Simulation summary

Within r²SCAN, AgYSe₂ (C2) is found to have an electron effective mass of 0.49 m₀.